Computed values

| Compound | Space group | System | Functional | Remark | Result |
|---|---|---|---|---|---|
| Ag$_{9}$BiInSn | Amm2, orthorhombic | uniaxial strain ε = +1.5% along [100] | MACE-MPA-0 (machine-learned potential) | - | strain energy per atom 0.399 meV per atom; stress along the uniaxial loading direction (positive for tension) 0.440 GPa |
| BrGa$_{2}$P | P-6m2, hexagonal | - | rev-vdW-DF2 | - | E$_{f}$ -0.28 eV/atom |
| tantalum nitride | P6$_{3}$/mmc, hexagonal | - | r2SCAN+rVV10 | - | D(E$_{F}$) 0.262 states/eV per atom; avg. Fermi velocity v$_{F}$ 4.697 10⁵ m/s; ΔE relative to P-62m 288.4 meV per atom |
| ordered Ge$_{1.5}$Si$_{1.5}$N$_{4}$ | R3, rhombohedral | (0001)-plane biaxial strain: -1.2% | PBE | - | calculated E$_{gap}$ 2.99 eV |
| CGeSi$_{2}$ | P-4m2, tetragonal | (001)-plane biaxial strain: +2%, cell clamped out of plane | PBE | - | min. optical phonon freq. at Γ (imag. as negative) 153.5 cm^-1 |
| AlCoCu | F-43m, cubic | (111)-plane biaxial strain: +1% | EAM (force field) | - | average volume per atom 15.4 Å³ per atom |
| VCoSi | F-43m | +2% biaxial strain in the (001) plane | r²SCAN | doubtful | static dielectric constant κ 40.9 |
| cubic perovskite BaGeO3 | Pm-3m | at 8 GPa | r²SCAN | - | average volume per atom 11.5 Å³ per atom |
| CaNb$_{2}$O$_{6}$Sr | Fm-3m, cubic | - | r²SCAN | doubtful: it includes the strain energy of another functional's geometry | E$_{f}$ -3.08 eV/atom |
| Ti3AlN4 | Pm-3m | - | rSCAN | - | DOS near E$_{F}$ (about ±0.2 eV) 0.377 states/eV per atom |
| Ba3ZrTi2O9 | P4/mmm | -1% biaxial strain in the (001) plane | PBEsol | - | lattice parameter a 4.022 angstrom; cell parameter along the c axis 12.18 angstrom; density 6.262 g/cm³; mean NN distance 2.156 angstrom; minimum first-shell distance around O 1.958 angstrom; d$_{max}$ from O to its first coordination shell 2.145 angstrom |
| GaMn$_{2}$Pt | Pmmm, orthorhombic | uniaxial strain ε = -1% along [010] | MACE-MPA-0 (machine-learned potential) | - | average volume per atom 14.3 Å³ per atom |
| Mo$_{3}$Ti | R-3m, rhombohedral | - | EAM (force field) | - | incompressibility 213 GPa |
| Li2TaNbO6 | R-3 | -0.75% uniaxial strain along [1-100] | SevenNet-l3i5 (machine-learned potential) | - | strain energy per atom 0.375 meV per atom; stress along the uniaxial loading direction (positive for tension) -1.457 GPa |
| Hf2Zr4CN5 | P3m1 | - | SevenNet-0 (machine-learned potential) | - | G$_{H}$ 106.0 GPa; VRH-averaged elastic modulus E 279.7 GPa; c$_{11}$ 395.2 GPa; c$_{12}$ 183.4 GPa; c$_{13}$ 198.2 GPa; c$_{33}$ 369.4 GPa |
| Zr9Mo4Ni | P63/mmc | - | PBE | - | E$_{f}$ -0.14 eV/atom |
| Cd$_{2}$MoO$_{7}$Si | Cm, monoclinic | uniaxial strain ε = -1% along [010] | PBEsol | - | lattice parameter a 6.629 angstrom; lattice constant b 9.056 angstrom; cell parameter along the c axis 5.091 angstrom; density 5.085 g/cm³; mean NN distance 1.796 angstrom; minimum first-shell distance around Mo 1.774 angstrom |
| ZrTi7N8 | C2/m | -1% biaxial strain in the (001) plane | PET-OMat-S (machine-learned potential) | - | strain energy per atom 2.954 meV per atom; direction-averaged in-plane stress σ$_{ip}$ (positive for tension) -4.782 GPa |
| Ba$_{3}$O$_{9}$SnTi$_{2}$ | P4/mmm, tetragonal | (100)-plane biaxial strain: -1% | PBE0+D3(BJ)-ATM | - | calculated smallest direct gap 4.110 eV |
| ordered Sn$_{0.25}$Ge$_{0.75}$S | Pm, monoclinic | - | LDA | - | harmonic mean of the directional hole effective masses 0.431 m₀ |
| AlZn | P-6m2, hexagonal | - | PBE | doubtful: the result may have an error that comes from the set-up or the analysis; without LO-TO splitting | maximum zone-center phonon frequency (no LO-TO splitting) 199 cm^-1 |
| indium phosphide | P-6m2, hexagonal | - | WC | doubtful: it includes the strain energy of another functional's geometry | ΔE relative to R-3m 245.2 meV per atom |
| Al$_{2}$LaO$_{6}$Y | P-3m1, trigonal | - | PBEsol | - | calculated smallest direct gap 3.689 eV |
| LiAuCu | Imma | - | PBEsol | doubtful: it includes the strain energy of another functional's geometry | E$_{f}$ -0.23 eV/atom |